Relaxed structures from a DFT study of the reaction SiH2I2* → SiHI2* + H* on Si-terminated TaSi2(10-12) precovered with 15.7 F per nm²

They can include metastable forms and reference structures, such as a clean host or a free molecule. Learned potentials proposed many of the starting structures, and made any amorphous part.

A slab (F24Si60Ta27), relaxed in rev-vdW-DF2 with the first 45 atoms held:
111
Lattice="14.3049 0 0 -4.6427 10.6756 0 0 0 25" pbc="T T F"
Si 10.787 1.638 6
Si 6.519 2.264 6.038
Si -0.298 5.197 6
Si 9.74 5.822 6.038
Si 2.923 8.755 6
Si -1.344 9.381 6.038
Si 13.721 0.529 6.488
Si 2.636 4.087 6.488
Si 5.857 7.646 6.488
Ta 8.317 0.564 6.88
Si 4.068 1.101 6.86
Ta 11.538 4.123 6.88
Si 7.289 4.66 6.86
Ta 0.454 7.681 6.88
Si 10.509 8.218 6.86
Ta 0.257 3.004 7.31
Ta 3.478 6.563 7.31
Ta 6.698 10.121 7.31
Ta 1.67 0.107 7.74
Ta 4.891 3.665 7.74
Ta 8.112 7.224 7.74
Si 9.069 3.049 7.759
Si -2.015 6.607 7.759
Si 1.205 10.166 7.759
Si 12.182 1.921 8.132
Si 1.098 5.48 8.132
Si 4.319 9.038 8.132
Si 6.761 2.045 8.581
Si 2.493 2.671 8.62
Si 9.981 5.604 8.581
Si 5.714 6.229 8.62
Si -1.103 9.162 8.581
Si 8.935 9.788 8.62
Si 9.695 0.936 9.069
Si -1.389 4.494 9.069
Si 1.831 8.053 9.069
Si 0.042 1.508 9.442
Si 3.263 5.067 9.442
Si 6.483 8.625 9.442
Ta 4.291 0.971 9.461
Ta 7.512 4.53 9.461
Ta 10.733 8.088 9.461
Ta 10.536 3.411 9.891
Ta -0.548 6.97 9.891
Ta 2.672 10.528 9.891
Ta 11.923 0.52 10.3
Si 5.037 3.451 10.346
Ta 0.849 4.104 10.335
Ta 4.085 7.656 10.321
Si -2.828 10.568 10.337
Si 8.28 7.008 10.362
Si 8.178 2.33 10.749
Si 11.399 5.903 10.731
Si 0.294 9.463 10.692
Si 2.757 2.477 11.171
Si 5.941 6.026 11.179
Si 9.176 9.575 11.185
Si 12.791 3.106 11.28
Si 1.697 6.653 11.254
Si 4.915 10.243 11.27
Si 8.919 4.909 11.61
Si -2.24 8.519 11.599
Si 5.696 1.382 11.663
Ta 6.758 8.49 11.926
Ta 0.324 1.345 11.984
Ta 3.55 4.916 11.959
Si 10.316 1.945 12.121
Si -0.809 5.501 12.137
Si 2.454 9.023 12.118
Ta 3.327 0.253 12.396
Ta 6.649 3.848 12.422
Ta 9.822 7.341 12.442
Ta -0.018 8.007 12.789
Ta 7.901 0.941 12.935
Ta 11.148 4.482 12.89
Si 12.37 0.759 12.97
Si 1.267 4.392 13.021
Si 4.479 7.956 13.007
Si 7.102 6.349 13.53
Si 0.963 10.278 13.504
F 0.868 2.822 13.63
F 3.927 6.432 13.638
F 7.28 9.902 13.618
Si 3.897 3.447 14.043
Si -3.861 10.507 14.021
F 3.49 1.805 14.101
F 10.011 8.851 14.095
F 8.709 6.675 14.215
Si 0.931 6.234 14.43
F -1.622 7.747 14.42
F -2.233 10.233 14.384
F 5.496 3.229 14.461
Si 8.099 3.603 14.519
F 9.621 4.307 14.55
Si -2.224 6.172 14.643
Si 4.157 9.727 14.581
F 6.225 0.588 14.72
F 12.035 1.36 14.717
F 8.62 2.02 14.831
Si 12.09 3.107 15.007
F 6.336 6.456 14.96
F -0.658 5.78 15.379
F 0.282 0.262 15.475
F 3.307 3.882 15.463
F 5.437 9.914 15.536
F -0.739 3.138 15.62
F 3.048 9.113 15.592
F 1.814 6.284 15.763
F 7.612 3.987 15.986
F 11.302 6.404 16.02
F 11.138 3.071 16.288
